Relaxed structures from a DFT study of interstitial O near the interface of orthorhombic Hf0.5Zr0.5O2(100) on amorphous Al2O3

They can include metastable forms and reference structures, such as a clean host or a free molecule. Learned potentials proposed many of the starting structures, and made any amorphous part.

A periodic cell (Al54Hf25O182Zr25, charge -2), relaxed in r2SCAN:
286
Lattice="11.3069 0 0 0.0483 11.343 0 0 0 24.4208" pbc="T T T"
O 7.105 3.951 0.004
O 6.188 1.603 0.062
O 1.356 3.411 0.138
O 8.6 6.125 0.137
O 3.61 8.189 0.113
O 7.515 8.71 0.128
O 4.464 10.798 0.087
O 4.693 4.493 0.212
O 10.081 10.085 0.38
O 9.034 2.194 0.533
O 11.117 6.443 0.513
O 1.798 10.984 0.522
Zr 6.422 11.102 0.92
Zr 1.904 1.658 1.112
Zr 8.86 4.254 1.129
Zr 4.135 6.395 1.054
Zr 11.099 8.311 1.219
Hf 5.542 3.047 1.446
Hf 1.069 5.07 1.413
Hf 9.881 0.619 1.539
Hf 7.542 7.213 1.501
Hf 3.249 9.741 1.454
O 3.781 1.834 1.775
O 8.164 10.961 1.954
O 10.645 4.052 2.067
O 1.549 8.595 2.054
O 5.929 6.153 2.223
O 9.44 7.923 2.406
O 0.418 1.14 2.48
O 7.311 3.412 2.543
O 2.797 5.638 2.522
O 5.093 10.213 2.455
O 6.06 1.224 2.688
O 3.869 8.001 2.724
O 1.63 3.399 2.77
O 8.37 5.673 2.786
O 10.574 10.275 2.862
O 0.376 6.411 3.089
O 7.094 8.54 3.1
O 2.648 10.939 3.117
O 9.399 1.755 3.223
O 4.876 3.933 3.207
Zr 4.354 0.644 3.72
Zr 8.804 9.662 3.706
Zr 11.148 2.893 3.778
Zr 2.117 7.435 3.788
Zr 6.592 5.13 3.868
Hf 7.561 1.842 4.07
Hf 3.075 4.086 4.11
Hf 9.884 6.371 4.069
Hf 5.328 8.662 4.086
Hf 0.807 10.901 4.097
O 3.174 2.02 4.609
O 0.945 8.865 4.634
O 7.713 11.118 4.613
O 10.008 4.34 4.654
O 5.443 6.621 4.685
O 0.15 1.282 5.12
O 2.416 5.826 5.115
O 9.218 8.099 5.077
O 4.69 10.398 5.114
O 6.943 3.53 5.18
O 5.807 1.306 5.37
O 1.319 3.551 5.408
O 8.1 5.834 5.372
O 3.558 8.134 5.373
O 10.369 10.375 5.435
O 8.843 2.02 5.826
O 4.356 4.289 5.828
O 11.135 6.567 5.801
O 6.628 8.856 5.793
O 2.092 11.083 5.828
Zr 1.953 1.787 6.42
Zr 8.752 4.086 6.423
Zr 4.233 6.37 6.414
Zr 11.01 8.636 6.411
Zr 6.512 10.909 6.402
Hf 9.985 0.618 6.735
Hf 0.967 5.146 6.729
Hf 7.77 7.425 6.713
Hf 3.263 9.703 6.748
Hf 5.499 2.877 6.757
O 6.094 6.246 7.235
O 3.792 1.71 7.287
O 10.59 3.978 7.294
O 1.544 8.586 7.28
O 8.321 10.823 7.302
O 0.46 1.11 7.724
O 2.736 5.662 7.687
O 9.53 7.946 7.743
O 7.268 3.409 7.769
O 5.054 10.208 7.794
O 8.464 5.67 7.979
O 3.914 7.959 7.991
O 10.652 10.205 8.043
O 6.15 1.157 8.051
O 1.618 3.396 8.076
O 0.387 6.282 8.448
O 7.167 8.517 8.434
O 9.406 1.762 8.486
O 4.896 3.979 8.487
O 2.688 10.803 8.5
Zr 6.642 5.159 9.027
Zr 2.135 7.386 9.022
Zr 4.396 0.582 9.077
Zr 11.12 2.864 9.08
Zr 8.851 9.708 9.102
Hf 0.832 10.799 9.329
Hf 7.623 1.842 9.449
Hf 3.109 4.005 9.398
Hf 9.9 6.371 9.363
Hf 5.395 8.59 9.413
O 5.395 6.548 9.803
O 3.182 1.966 9.931
O 0.932 8.789 9.915
O 10.034 4.337 9.991
O 7.713 11.166 9.974
O 2.508 5.751 10.212
O 0.226 1.2 10.279
O 7.018 3.58 10.374
O 9.317 8.096 10.369
O 8.066 5.89 10.532
O 4.74 10.337 10.501
O 5.742 1.346 10.749
O 3.541 8.075 10.654
O 10.314 10.427 10.662
O 1.3 3.521 10.801
O 6.793 8.903 10.987
O 8.888 1.986 11.178
O 4.397 4.216 11.221
O 11.109 6.555 11.198
O 2.098 10.917 11.195
Zr 1.869 1.569 11.558
Zr 4.121 6.271 11.627
Zr 8.624 4.168 11.672
Zr 11.041 8.717 11.707
Zr 6.51 10.861 11.748
Hf 7.9 7.441 11.961
Hf 0.756 5.052 12.077
Hf 3.365 9.534 12.124
Hf 9.959 0.562 12.238
Hf 5.364 2.743 12.265
O 5.911 6.833 12.328
O 3.456 1.953 12.744
O 10.416 4.023 12.724
O 2.433 5.861 12.729
O 8.414 10.66 12.742
O 1.51 8.507 12.796
O 0.389 1.546 12.949
O 7.142 3.379 13.013
O 9.596 8.148 13.033
O 8.309 5.721 13.074
O 5.159 9.846 13.159
O 11.085 10.312 13.178
O 6.141 0.927 13.264
O 3.815 7.714 13.419
O 7.33 8.283 13.804
O 9.421 1.868 13.929
O 1.403 3.793 13.925
Al 5.608 7.769 13.894
O 2.828 10.415 13.917
Al 11.003 2.857 13.983
O 4.454 3.766 14.144
Al 2.126 7.079 14.06
Al 8.724 9.395 14.109
Al 2.928 2.864 14.194
O 0.354 6.26 14.246
Al 1.173 9.845 14.235
Al 7.999 2.763 14.417
Al 7.666 5.8 14.716
O 5.909 6.081 14.777
Al 6.478 0.364 14.894
Al 4.218 9.987 14.987
Al 4.476 5.153 15.212
O 2.794 5.818 15.342
Al 10.369 7.086 15.283
O 1.559 8.331 15.322
O 7.862 10.555 15.286
O 8.216 4.228 15.387
O 2.484 1.931 15.503
O 5.261 8.559 15.467
O 10.125 8.923 15.482
O 7.037 1.874 15.553
O 10.899 3.57 15.607
Al 0.91 4.893 15.561
O 0.774 10.932 15.674
O 8.672 6.789 15.758
O 5.114 11.317 15.82
Al 1.699 0.849 16.513
O 10.828 5.8 16.528
O 3.222 9.941 16.508
Al 9.523 4.229 16.647
Al 11.027 9.935 16.643
O 4.569 4.852 16.958
Al 6.089 8.226 16.985
Al 2.239 8.599 16.964
Al 8.24 10.368 16.998
Al 7.395 2.082 17.245
O 9.121 2.491 17.29
O 1.505 4.85 17.358
O 7.809 8.738 17.415
O 6.546 6.583 17.471
Al 4.344 11.01 17.493
O 9.855 10.962 17.459
Al 3.073 5.579 17.581
O 0.534 1.417 17.747
O 7.368 0.376 17.794
Al 8.42 6.967 17.766
O 3.143 7.341 17.769
O 0.714 9.097 17.838
O 2.798 0.604 17.892
Al 6.091 4.894 17.913
O 5.288 9.45 17.933
O 8.638 5.121 18.004
Al 10.163 1.32 18.09
O 6.425 3.186 18.062
Al 0.194 5.818 18.302
O 10.163 7.142 18.473
O 5.08 0.33 18.992
Al 1.661 1.089 19.2
Al 11.318 8.254 19.347
O 3.23 5.377 19.409
O 1.194 6.913 19.36
Al 6.889 0.114 19.489
O 10.779 4.668 19.527
Al 4.955 9.233 19.615
O 5.914 4.992 19.671
O 10.178 2.014 19.76
O 1.664 2.836 19.794
O 7.881 6.932 19.751
Al 3.026 7.231 19.754
O 3.177 9.21 19.807
Al 9.017 5.159 19.871
O 4.937 7.517 19.93
O 0.55 11.173 20.013
O 8.674 0.128 20.175
O 9.839 8.956 20.186
O 4.437 2.847 20.305
Al 0.025 3.21 20.331
O 8.156 3.683 20.327
Al 3.041 3.887 20.269
Al 4.461 1.098 20.441
O 6.772 1.633 20.407
Al 6.278 3.389 20.366
Al 6.258 6.51 20.37
O 6.372 10.014 20.354
O 2.784 0.539 20.531
Al 8.576 1.947 20.655
Al 2.033 10.227 20.739
Al 10.229 10.637 20.665
O 0.858 8.853 20.958
Al 8.876 7.731 21.099
O 9.335 6.018 21.49
O 3.014 7.175 21.825
O 5.008 0.312 21.976
O 2.496 4.291 21.959
O 0.143 2.794 22.075
O 6.411 6.29 22.102
O 7.742 8.742 22.059
Al 6.331 10.303 22.101
O 6.178 3.568 22.222
O 8.689 2.059 22.433
O 0.449 6.337 22.444
Al 0.257 8.101 22.409
O 2.768 10.094 22.414
O 10.325 10.564 22.419
O 5.29 8.916 22.583
Al 2.113 5.897 22.652
Al 3.583 8.555 22.803
Al 1.725 2.97 22.88
O 9.856 7.978 22.921
Al 3.625 0.148 23.082
Al 6.588 7.807 23.132
Al 7.184 2.516 23.296
Al 10.03 6.005 23.252
O 2.687 1.599 23.363
Al 10.149 2.476 23.417
Al 6.038 5 23.386
Al 8.854 9.589 23.407
O 7.433 10.885 23.393
O 10.004 4.237 23.75
O 0.814 8.928 23.828
Al 0.256 10.678 23.816
O 11.149 1.103 24.205
O 2.409 5.844 24.382
O 5.912 6.708 24.35

A periodic cell (Al54Hf25O182Zr25), relaxed in r2SCAN:
286
Lattice="11.3069 0 0 0.0483 11.343 0 0 0 24.4208" pbc="T T T"
O 7.117 3.957 0.034
O 6.202 1.595 0.082
O 3.623 8.182 0.111
O 7.524 8.7 0.123
O 4.489 10.779 0.095
O 1.391 3.405 0.166
O 4.7 4.482 0.218
O 8.624 6.121 0.163
O 10.084 10.084 0.384
O 8.999 2.18 0.509
O 11.134 6.452 0.519
O 1.815 10.985 0.528
Zr 6.43 11.095 0.933
Zr 1.916 1.645 1.138
Zr 8.868 4.254 1.147
Zr 4.146 6.388 1.052
Zr 11.103 8.323 1.232
Hf 1.08 5.068 1.418
Hf 9.879 0.618 1.547
Hf 5.547 3.042 1.455
Hf 7.551 7.215 1.508
Hf 3.257 9.733 1.459
O 3.793 1.824 1.799
O 8.173 10.948 1.965
O 10.654 4.044 2.074
O 1.554 8.595 2.065
O 5.932 6.164 2.23
O 9.445 7.922 2.42
O 0.416 1.139 2.497
O 2.8 5.64 2.529
O 5.096 10.213 2.468
O 7.313 3.413 2.561
O 6.072 1.218 2.696
O 3.872 7.999 2.731
O 1.634 3.398 2.784
O 8.371 5.674 2.803
O 10.583 10.268 2.857
O 0.378 6.405 3.106
O 7.099 8.54 3.111
O 2.649 10.943 3.119
O 9.396 1.759 3.223
O 4.88 3.936 3.219
Zr 4.354 0.649 3.717
Zr 8.809 9.664 3.709
Zr 11.147 2.899 3.783
Zr 2.118 7.433 3.79
Zr 6.592 5.133 3.871
Hf 7.559 1.849 4.074
Hf 3.074 4.091 4.113
Hf 9.884 6.375 4.078
Hf 5.33 8.663 4.087
Hf 0.808 10.904 4.094
O 3.168 2.025 4.619
O 0.946 8.866 4.645
O 7.712 11.122 4.622
O 9.998 4.341 4.665
O 5.447 6.62 4.703
O 0.147 1.284 5.134
O 2.414 5.829 5.136
O 9.215 8.101 5.093
O 4.688 10.399 5.119
O 6.94 3.538 5.199
O 5.8 1.315 5.368
O 1.308 3.561 5.411
O 8.099 5.839 5.401
O 3.558 8.133 5.379
O 10.361 10.379 5.426
O 8.839 2.03 5.836
O 4.347 4.295 5.844
O 11.127 6.569 5.819
O 6.622 8.856 5.813
O 2.085 11.088 5.833
Zr 1.951 1.796 6.406
Zr 8.75 4.091 6.426
Zr 4.233 6.371 6.414
Zr 11.005 8.639 6.402
Zr 6.509 10.915 6.389
Hf 9.986 0.623 6.721
Hf 0.967 5.152 6.732
Hf 7.76 7.429 6.727
Hf 3.259 9.704 6.733
Hf 5.502 2.885 6.75
O 3.79 1.725 7.283
O 10.582 3.992 7.306
O 6.086 6.252 7.266
O 1.541 8.578 7.289
O 8.323 10.828 7.3
O 0.458 1.118 7.745
O 2.736 5.665 7.727
O 7.269 3.417 7.795
O 9.525 7.955 7.766
O 5.046 10.214 7.793
O 6.15 1.165 8.034
O 8.443 5.685 8.035
O 3.91 7.961 7.999
O 10.661 10.209 8.024
O 1.607 3.401 8.058
O 9.401 1.761 8.493
O 4.897 3.988 8.499
O 0.375 6.295 8.472
O 7.166 8.534 8.468
O 2.681 10.81 8.491
Zr 4.379 0.605 9.043
Zr 6.626 5.154 9.047
Zr 2.127 7.405 9.015
Zr 11.113 2.867 9.064
Zr 8.853 9.733 9.073
Hf 0.828 10.835 9.301
Hf 7.606 1.859 9.426
Hf 3.086 4.029 9.371
Hf 9.891 6.394 9.372
Hf 5.375 8.628 9.39
O 5.405 6.576 9.833
O 3.159 1.98 9.906
O 0.92 8.816 9.916
O 10.045 4.359 9.985
O 7.685 11.177 9.959
O 0.187 1.2 10.32
O 2.432 5.758 10.258
O 6.99 3.576 10.415
O 9.28 8.117 10.409
O 4.728 10.364 10.486
O 8.077 5.86 10.633
O 10.289 10.447 10.622
O 5.71 1.377 10.714
O 3.531 8.1 10.657
O 1.306 3.505 10.751
O 6.713 8.896 11.055
O 8.895 2.041 11.177
O 4.358 4.253 11.197
O 11.095 6.596 11.241
O 2.102 10.928 11.18
Zr 1.885 1.574 11.544
Zr 4.147 6.307 11.599
Zr 8.696 4.142 11.686
Zr 11.059 8.768 11.656
Zr 6.463 10.931 11.713
Hf 7.844 7.451 11.94
Hf 0.851 5.08 11.962
Hf 3.381 9.594 12.128
Hf 10.026 0.596 12.18
Hf 5.401 2.825 12.2
O 5.982 6.648 12.397
O 3.481 1.957 12.714
O 10.5 4.073 12.659
O 8.392 10.738 12.662
O 2.481 5.863 12.754
O 1.492 8.46 12.81
O 0.393 1.606 12.951
O 7.144 3.575 13.029
O 9.574 8.214 13.099
O 11.147 10.35 13.081
O 6.238 1.091 13.212
O 5.13 10.065 13.179
O 8.634 5.872 13.304
O 3.9 7.729 13.356
O 7.259 8.298 13.775
O 9.415 1.964 13.914
O 1.417 3.806 13.905
O 2.784 10.38 13.926
Al 10.989 2.935 13.966
Al 2.2 7.114 14.024
Al 5.622 7.629 13.959
Al 8.468 9.57 14.001
O 4.469 3.719 14.143
Al 2.936 2.822 14.175
O 0.342 6.232 14.273
Al 1.132 9.757 14.261
Al 7.892 2.702 14.369
Al 10.024 6.979 14.375
Al 6.297 0.414 14.838
Al 7.7 5.679 14.821
O 5.944 6.005 14.843
Al 4.165 9.957 15.021
Al 4.49 5.067 15.232
O 7.602 10.582 15.248
O 2.8 5.737 15.342
O 1.836 8.289 15.308
O 10.82 8.6 15.311
Al 1.017 4.926 15.378
O 9.645 9.521 15.381
O 6.945 1.859 15.544
O 2.366 2.014 15.524
O 8.138 4.101 15.46
O 5.234 8.501 15.478
O 10.842 3.848 15.592
O 8.908 6.647 15.743
O 0.782 10.904 15.672
O 4.928 0.034 15.797
Al 1.68 0.836 16.516
O 3.23 9.961 16.575
Al 9.42 3.945 16.691
Al 11.035 9.937 16.666
Al 8.234 10.299 16.902
O 4.46 4.823 16.983
Al 6.116 8.153 16.999
Al 2.275 8.604 16.987
Al 7.341 1.983 17.227
O 1.184 5.241 17.206
O 9.102 2.293 17.297
O 7.851 8.633 17.327
O 6.654 6.452 17.421
Al 2.946 5.633 17.501
O 9.828 10.862 17.542
Al 4.344 11.026 17.507
O 0.484 1.363 17.75
Al 8.585 6.897 17.655
O 7.324 0.282 17.752
O 3.165 7.349 17.798
O 2.813 0.67 17.882
Al 5.959 4.856 17.935
O 0.782 9.155 17.857
O 5.349 9.431 17.915
O 6.485 3.217 17.985
O 9.021 5.08 17.982
Al 10.133 1.171 18.236
O 10.343 7.167 18.277
Al 0.224 5.857 18.585
O 5.082 0.292 19.015
Al 1.654 1.093 19.185
O 3.124 5.329 19.316
Al 0.074 8.329 19.333
Al 6.922 0.093 19.468
O 1.242 6.984 19.49
Al 5.011 9.232 19.604
O 5.861 4.96 19.693
O 7.996 6.812 19.721
O 10.2 2.102 19.785
O 1.674 2.844 19.755
O 10.863 4.736 19.773
Al 3.085 7.232 19.773
O 3.234 9.204 19.842
O 5.013 7.494 19.878
Al 9.054 5.143 19.959
O 0.539 11.188 19.994
O 8.769 0.166 20.063
O 9.853 8.902 20.158
O 4.456 2.829 20.315
O 8.136 3.702 20.318
Al 3.058 3.87 20.257
Al 4.456 1.078 20.448
O 6.815 1.624 20.368
Al 0.081 3.202 20.418
Al 6.283 3.376 20.436
Al 6.325 6.475 20.354
O 6.433 10.006 20.356
O 2.773 0.549 20.525
Al 8.601 1.97 20.649
Al 10.254 10.595 20.67
Al 2.068 10.242 20.752
O 0.852 8.928 20.985
Al 8.917 7.701 21.147
O 9.331 5.995 21.572
O 3.061 7.164 21.809
O 2.521 4.29 21.946
O 5.018 0.3 21.97
O 0.209 2.761 22.128
O 6.438 6.267 22.089
O 7.758 8.714 22.05
Al 6.339 10.299 22.104
O 6.217 3.53 22.261
O 8.731 2.067 22.418
O 0.477 6.353 22.447
Al 0.283 8.112 22.421
O 2.795 10.098 22.424
O 10.309 10.568 22.421
Al 2.138 5.9 22.646
O 5.31 8.901 22.567
Al 3.607 8.554 22.802
Al 1.789 2.977 22.919
O 9.879 7.987 22.919
Al 3.652 0.143 23.105
Al 6.602 7.788 23.124
Al 10.066 6.003 23.298
O 2.735 1.6 23.392
Al 7.259 2.499 23.362
Al 10.182 2.47 23.431
Al 6.055 4.984 23.397
Al 8.859 9.588 23.413
O 7.446 10.879 23.386
O 10.04 4.228 23.78
O 0.827 8.939 23.841
Al 0.259 10.681 23.825
O 11.154 1.099 24.235
O 5.924 6.689 24.34
O 2.422 5.836 24.378

A periodic cell (Al54Hf25O182Zr25), relaxed in r2SCAN:
286
Lattice="11.3069 0 0 0.0483 11.343 0 0 0 24.4208" pbc="T T T"
O 7.109 3.962 0.047
O 6.197 1.589 0.089
O 3.614 8.183 0.107
O 7.513 8.699 0.108
O 4.485 10.767 0.087
O 1.397 3.403 0.181
O 4.69 4.479 0.215
O 8.621 6.121 0.156
O 10.074 10.082 0.367
O 8.967 2.171 0.482
O 11.127 6.451 0.51
O 1.812 10.982 0.513
Zr 6.421 11.093 0.94
Zr 4.141 6.386 1.05
Zr 1.913 1.639 1.145
Zr 8.865 4.254 1.149
Zr 11.098 8.323 1.221
Hf 1.075 5.068 1.423
Hf 9.871 0.617 1.543
Hf 5.542 3.042 1.457
Hf 7.544 7.215 1.498
Hf 3.25 9.73 1.46
O 3.79 1.817 1.799
O 8.168 10.945 1.956
O 10.653 4.031 2.065
O 1.547 8.592 2.056
O 5.93 6.159 2.221
O 9.443 7.922 2.41
O 0.411 1.134 2.494
O 2.8 5.636 2.525
O 5.09 10.211 2.465
O 7.311 3.409 2.558
O 6.067 1.214 2.7
O 3.866 7.998 2.726
O 1.631 3.394 2.791
O 8.371 5.673 2.79
O 10.575 10.271 2.85
O 0.377 6.399 3.096
O 7.095 8.539 3.101
O 2.643 10.944 3.113
O 9.392 1.76 3.209
O 4.876 3.933 3.215
Zr 4.353 0.642 3.724
Zr 8.805 9.659 3.706
Zr 11.147 2.891 3.785
Zr 2.117 7.429 3.788
Zr 6.592 5.13 3.866
Hf 7.559 1.845 4.074
Hf 3.074 4.085 4.116
Hf 9.883 6.373 4.071
Hf 5.329 8.657 4.086
Hf 0.803 10.898 4.096
O 3.176 2.02 4.626
O 0.944 8.861 4.637
O 7.716 11.117 4.618
O 10.005 4.34 4.656
O 5.44 6.617 4.689
O 0.148 1.279 5.133
O 2.413 5.825 5.128
O 9.217 8.098 5.087
O 4.688 10.393 5.12
O 6.94 3.532 5.187
O 5.803 1.305 5.374
O 1.314 3.551 5.416
O 8.097 5.835 5.377
O 3.556 8.13 5.377
O 10.366 10.373 5.429
O 8.847 2.022 5.825
O 4.351 4.292 5.839
O 11.13 6.566 5.809
O 6.627 8.852 5.8
O 2.088 11.081 5.832
Zr 1.953 1.787 6.415
Zr 8.753 4.087 6.415
Zr 4.232 6.368 6.412
Zr 11.013 8.634 6.405
Zr 6.512 10.905 6.393
Hf 9.986 0.617 6.727
Hf 5.499 2.879 6.75
Hf 0.968 5.148 6.729
Hf 7.772 7.425 6.711
Hf 3.264 9.7 6.742
O 6.092 6.255 7.242
O 3.788 1.72 7.303
O 10.589 3.982 7.302
O 1.545 8.58 7.288
O 8.323 10.823 7.306
O 0.46 1.111 7.747
O 2.739 5.658 7.713
O 7.269 3.409 7.766
O 9.531 7.952 7.762
O 5.054 10.203 7.8
O 6.15 1.155 8.044
O 8.465 5.674 7.989
O 3.91 7.956 8.001
O 10.658 10.205 8.033
O 1.614 3.391 8.072
O 7.173 8.514 8.449
O 9.405 1.767 8.485
O 4.901 3.983 8.492
O 0.384 6.292 8.453
O 2.69 10.812 8.498
Zr 6.641 5.16 9.016
Zr 2.132 7.388 9.02
Zr 4.393 0.589 9.057
Zr 11.107 2.874 9.069
Zr 8.853 9.713 9.085
Hf 0.83 10.826 9.304
Hf 7.613 1.856 9.425
Hf 3.103 4.013 9.373
Hf 9.894 6.394 9.359
Hf 5.393 8.592 9.4
O 5.39 6.543 9.817
O 0.943 8.819 9.912
O 3.196 1.976 9.957
O 10.055 4.37 9.997
O 7.716 11.175 9.97
O 2.461 5.738 10.242
O 0.186 1.196 10.325
O 7.022 3.59 10.357
O 9.312 8.114 10.417
O 4.751 10.343 10.501
O 8.065 5.898 10.553
O 10.314 10.431 10.635
O 5.734 1.356 10.736
O 3.553 8.075 10.668
O 1.301 3.495 10.758
O 6.78 8.895 11.007
O 8.889 2.022 11.165
O 4.373 4.216 11.229
O 11.142 6.613 11.183
O 2.125 10.939 11.184
Zr 1.871 1.573 11.545
Zr 4.149 6.275 11.619
Zr 8.619 4.178 11.665
Zr 11.075 8.753 11.662
Zr 6.519 10.872 11.716
Hf 0.814 5.073 11.959
Hf 7.891 7.438 11.971
Hf 3.405 9.57 12.105
Hf 10.004 0.608 12.167
Hf 5.326 2.733 12.249
O 5.935 6.809 12.358
O 10.432 4.109 12.677
O 2.465 5.881 12.733
O 1.572 8.565 12.737
O 8.445 10.694 12.698
O 3.397 1.95 12.832
O 0.387 1.613 12.97
O 7.078 3.429 12.991
O 8.34 5.731 13.123
O 9.634 8.13 13.134
O 11.129 10.346 13.12
O 6.148 0.95 13.232
O 5.196 9.864 13.186
O 3.857 7.729 13.458
O 7.355 8.306 13.805
O 9.385 1.931 13.879
Al 10.922 2.938 13.943
O 1.326 3.896 13.862
O 0.333 6.56 13.88
Al 5.649 7.753 13.922
O 2.873 10.467 13.908
Al 2.187 7.156 14.009
Al 8.667 9.522 14.07
Al 2.866 2.952 14.19
O 4.422 3.774 14.163
Al 1.217 9.925 14.191
Al 7.895 2.704 14.359
Al 7.681 5.696 14.762
O 5.927 6.049 14.811
Al 10.133 7.363 14.775
Al 6.392 0.331 14.857
Al 4.221 9.936 14.999
Al 4.465 5.149 15.231
O 0.063 6.093 15.277
O 1.58 8.394 15.252
O 7.778 10.555 15.264
O 8.167 4.109 15.419
O 2.729 5.737 15.375
O 10.054 9.073 15.404
O 6.975 1.821 15.52
O 5.297 8.523 15.498
Al 1.098 4.551 15.632
O 0.809 11.046 15.629
O 2.166 2.503 15.708
O 10.843 3.582 15.678
O 8.793 6.683 15.732
O 5.03 11.341 15.795
Al 1.573 1.066 16.51
O 3.244 9.893 16.524
Al 11.042 10.004 16.575
Al 9.394 3.871 16.709
Al 2.206 8.6 16.925
O 4.452 4.859 16.982
Al 6.122 8.142 17.019
Al 8.222 10.28 16.955
Al 7.297 1.957 17.219
O 9.033 2.262 17.384
O 1.245 5.019 17.39
O 7.852 8.623 17.363
O 9.816 10.88 17.439
O 6.635 6.445 17.454
Al 4.306 11 17.477
Al 2.949 5.621 17.552
O 7.261 0.252 17.729
Al 8.555 6.861 17.654
O 2.766 0.698 17.778
O 0.406 1.402 17.796
O 3.083 7.352 17.767
O 0.724 9.162 17.787
O 6.425 3.196 17.94
Al 5.945 4.844 17.934
O 5.336 9.423 17.925
O 9.011 5.048 17.973
O 10.344 7.12 18.241
Al 10.056 1.123 18.336
Al 0.227 5.821 18.619
O 5.032 0.298 18.994
Al 1.631 1.103 19.158
Al 0.037 8.323 19.275
Al 6.874 0.1 19.438
O 3.156 5.366 19.368
O 1.22 6.995 19.485
Al 4.999 9.229 19.609
O 5.856 4.936 19.693
O 7.991 6.792 19.717
O 10.211 2.136 19.838
O 1.686 2.854 19.764
O 10.845 4.747 19.824
Al 3.063 7.248 19.782
O 3.218 9.202 19.836
O 8.832 0.198 19.908
O 5 7.492 19.875
Al 9.039 5.135 19.969
O 0.519 11.184 19.953
O 9.821 8.893 20.118
O 4.451 2.824 20.335
O 8.109 3.701 20.315
Al 3.066 3.884 20.275
Al 6.309 6.46 20.342
Al 4.423 1.073 20.441
O 6.824 1.606 20.361
Al 0.099 3.218 20.446
O 6.424 10.025 20.351
O 2.748 0.538 20.472
Al 6.272 3.365 20.467
Al 8.604 1.99 20.64
Al 10.258 10.574 20.647
Al 2.045 10.24 20.732
O 0.809 8.945 20.958
Al 8.904 7.694 21.143
O 9.301 5.989 21.585
O 3.028 7.186 21.808
O 4.987 0.297 21.957
O 2.526 4.301 21.959
O 7.737 8.707 22.034
O 0.229 2.769 22.149
O 6.41 6.257 22.08
Al 6.314 10.307 22.102
O 6.23 3.508 22.282
O 8.737 2.055 22.405
O 0.463 6.35 22.436
Al 0.272 8.108 22.399
O 2.772 10.109 22.407
O 10.279 10.581 22.397
O 5.289 8.902 22.549
Al 2.125 5.91 22.65
Al 3.584 8.567 22.804
Al 1.802 2.99 22.937
O 9.868 7.996 22.892
Al 3.637 0.141 23.113
Al 6.581 7.784 23.109
Al 10.054 5.999 23.296
O 2.737 1.604 23.39
Al 7.292 2.487 23.398
Al 10.184 2.466 23.422
Al 6.048 4.975 23.399
Al 8.841 9.587 23.4
O 7.432 10.881 23.371
O 10.031 4.222 23.777
O 0.815 8.941 23.817
Al 0.244 10.681 23.811
O 11.143 1.096 24.234
O 5.917 6.689 24.334
O 2.411 5.841 24.378
